Computed values

ZnO(0001) (wurtzite, hydroxylated, 5.6 bridging OH/nm²), surface Zn atom (bonded to 4 O; 1.3 Å below the adsorbate-free surface's top heavy atom; one of 2 alike) beside the adsorbed product of the step O-SnMe3* + H2O → O-SnMe2(OH)* + CH4 (earlier: SnMe4 binds at O-H and loses Me as CH4), adsorbed at an areal density of 0.92/nm² | r2SCAN+rVV10 (remark: the slab has an unscreened polarization field; the product may have lower forms) | min. Zn-O bond distance 1.97 angstrom | longest Zn-O bond distance 2.05 angstrom
amorphous In-Ga-Zn oxide (In:Ga:Zn = 1:1:4), O atom (bonded to 1 Ga and 2 Zn; 3.06 Å from the defect) at an O vacancy with one H 4.2 Å away (charge -1; as H on metal; the missing O was bonded to 4 Zn; the metals nearest to the vacant site are Zn at 1.5 Å, Zn at 1.7 Å, In at 2.1 Å, Zn at 2.7 Å and Zn at 3.3 Å) | HSE06 on r2SCAN geometries (remark: such values missed their lab check; a learned potential made the glass; it may ionize in a larger cell; metals trap two of the electrons, and in HSE06 such forms are almost never as stable as charge +1) | ¹⁷O C_Q 5.24 MHz
α-cristobalite SiO2(101) slab with single (Q3) silanols at a coverage of 4.9 nm⁻², C atom (in C8H21HfN2S; bonded to 2 H, N and C; one of 4 alike) of the adsorbed product of the step O-Hf(NEt2)3* + H2S → O-Hf(NEt2)2(SH)* + HNEt2 (earlier: Hf(NEt2)4 binds at O-H and loses NEt2 as HNEt2), adsorbed at an areal density of 0.61/nm² | HSE06 ΔSCF on r2SCAN+rVV10 geometries (remark: not checked against measurements; the product may have lower forms) | core-level C 1s binding-energy shift (relative to C bonded to 2 H, N and C in gaseous Hf(NEt2)4, a mean over 8 such atoms) -0.19 eV
pristine Pt(111), Si atom (bonded to 2 N and 2 C) of intact adsorbed SiMe2(NMe2)2, adsorbed at an areal density of 0.94/nm² | r2SCAN on r2SCAN+rVV10 geometries | ground-state q_Bader(Si) 2.89 e | net Bader charge of the core-ionized silicon atom, core-hole charge included 2.25 e | core-hole-induced increase in the adsorbate's Bader electron count (overestimates CT) 0.52
amorphous oxide with a metal composition of In:Ga:Zn = 2:1:2, O atom (bonded to 2 In and 1 Ga; 3.27 Å from the defect) at an O vacancy with one H 2.2 Å away (charge -1; as H on metal; the missing O was bonded to 1 In and 3 Zn; the metals nearest to the vacant site are Zn at 1.5 Å, In at 1.9 Å, Zn at 2.4 Å, Zn at 2.5 Å and Zn at 3.7 Å) | r2SCAN (remark: not checked against measurements; a learned potential made the glass; metals trap two of the electrons, and in HSE06 such forms are almost never as stable as charge +1; without the cell's charged background, about 0.2 eV higher per unit of positive charge; with the core hole its sign may differ) | initial-state oxygen 1s core-electron binding energy minus its mean value in the film without defects -0.20 eV | initial-state chemical shift of the O 1s XPS binding energy from the same atom's defect-free value -0.04 eV
protonolysis reaction Nb(CH3)3Cl2(g) + CH3OH(g) → Nb(CH3O)(CH3)3Cl(g) + HCl(g) | transition-state theory with Eckart tunneling on ωB97M-V//ωB97X-D3(BJ) (remark: this method missed its lab check on rates) | log10 k at 100 °C (high-pressure limit, k in cm³ molecule⁻¹ s⁻¹) -17.3 | log10 k at 200 °C (high-pressure limit, k in cm³ molecule⁻¹ s⁻¹) -16.7 | log10 k at 300 °C (high-pressure limit, k in cm³ molecule⁻¹ s⁻¹) -16.2 | log10 k at 400 °C (high-pressure limit, k in cm³ molecule⁻¹ s⁻¹) -15.8
the first transition state in the aqueous cleavage of the Si-O bond of Si(OH)3-OH by water (helped by HF), 3 further explicit waters, etchant at 1 mol/L, associative path; at this point: Si-O forms | B3LYP-D4/C-PCM | Si(central)–O(leaving) bond length 1.696 angstrom | imaginary frequency magnitude 152 cm-1 | forming Si–O bond distance 2.244 angstrom | attack angle relative to the bond to the leaving group 178 deg
GeS2 (amorphous), reaction Ge-S + HCl → Ge-Cl + H-S of one molecule with one Ge-S bond, single 2.35 Å bond picked for low TS energy, attacked Ge 2-fold coordinated by S, leaving S 2-fold coordinated by Ge, bond angle at that S 83° | r2SCAN+rVV10 (remark: not checked against measurements; a learned potential made the glass) | reactant complex energy with respect to the isolated molecule and the empty glass -0.16 eV
Si0.5Ge0.5(100) with Si-bonded OH and Ge-bonded H on each dimer, placed on alternate sides of the row, recoil ejection of Si(OH) from the surface, Si(OH) launched as a whole along the outward normal, its Si having 3 bonds to surface Ge and lying 2.10 Å below the outermost atom, 1.22 nm² surface cell, T = 0 K | r2SCAN (remark: Bader's method divides the host's own bonds unreliably) | pre-kick Bader charge of the kicked Si 1.16 e | mean Bader charge ⟨q_Ge⟩ of its bonding partners before the recoil -0.14 e
gas-phase reaction Ru(CO)4(PH3) → Ru(CO)4 + PH3 | ωB97M-V//PBE0-D3(BJ) (remark: this method missed its lab check) | reaction free energy at 700 K and 1 bar 10 kJ mol⁻¹
3C-SiC (F-43m) with Cd on 3.12% of the C sites (1.5×10²¹ cm⁻³), periodic array of neutral dopants, at the undoped r2SCAN lattice, no spin-orbit coupling | r2SCAN (remark: not checked against measurements; its carriers are neither clearly free nor bound) | doping-induced shift of the lowest level of the split valence band edge (majority spin) -0.279 eV | spectral weight carried by the lowest level split from the top of the valence band, for majority spin 82 % | dopant-induced shift ΔE of the second-lowest sublevel of the majority-spin valence-band edge 1.911 eV | spectral weight of the next-to-lowest majority-spin level formed by the splitting of the top of the valence band 12 %
B3 aluminum arsenide, Va(As)–Si(Al), lowest-energy configuration for each charge state | r2SCAN (remark: not checked against measurements) | lowest principal value of the defect elastic dipole, q = -1, Fermi energy at the valence-band maximum (expansion positive) -24.3 eV | intermediate principal component of the defect elastic dipole in charge state -1, Fermi energy at the valence-band maximum, positive for a defect that expands the host -10.5 eV | largest elastic dipole eigenvalue at charge -1, Fermi energy at the valence-band maximum (positive if the lattice expands) -3.3 eV